Simulation summary

formula & system & functional & remark & result \\
\hline
amorphous SiO2 with 4.1 OH per nm² & Si atom (in C3H9OSi; bonded to O and 2 C, and to O of the surface) of the adsorbed product of the step O-H* + SiMe3(OMe) → O-SiMe2(OMe)* + CH4, coverage 0.69 per nm² & r2SCAN ΔSCF on r2SCAN+rVV10 geometries & its lab check passed, but had no case like this; one small patch, and a learned potential made the glass; the surface is metastable, as it has a lower form; the product may have lower forms & core-level Si 2p3/2 binding energy (from the vacuum level of the adsorbate-free surface, calibrated to one measured line) 107.37 eV; core-level Si 2p3/2 binding-energy shift (relative to the substrate's own line) -1.49 eV; initial-state part of the Si 2p3/2 shift (relative to the substrate's own line) -1.47 eV; final-state (screening) part of the Si 2p3/2 shift (relative to the substrate's own line) -0.02 eV \\
bare Si(100), with buckled dimers (p(2×2)) & Si atom (bonded to N and 3 C; one of 2 alike) of intact adsorbed SiMe3(NHSiMe3), coverage 0.85 per nm² & r2SCAN ΔSCF on r2SCAN+rVV10 geometries & its lab check passed, but had no case like this; at best metastable, as a reacted form is lower & core-level Si 2p3/2 binding energy (from the vacuum level of the adsorbate-free surface, calibrated to one measured line) 106.67 eV; core-level Si 2p3/2 binding-energy shift (relative to the substrate's own line) 2.43 eV; initial-state part of the Si 2p3/2 shift (relative to the substrate's own line) 0.88 eV; final-state (screening) part of the Si 2p3/2 shift (relative to the substrate's own line) 1.55 eV \\
bare (010) surface of NiSi (space group Pnma, b < a and b < c) & surface Si atom (bonded to 4 Ni and Si, and to B of the adsorbate; 0.1 Å above the adsorbate-free surface's top heavy atom) beside reacted BF3 (split into BF2 (on Si) and F (on Si)), coverage 0.89 × 10¹⁴ cm⁻² & RPBE ΔSCF on r2SCAN+rVV10 geometries & its lab check passed, but had no case like this; the thin slab distorts; the surface is metastable, as it has a lower form; other products may be lower & core-level Si 2p3/2 binding energy (from the Fermi level, calibrated to one measured line) 99.06 eV; core-level Si 2p3/2 binding-energy shift (relative to the substrate's own line) -0.62 eV \\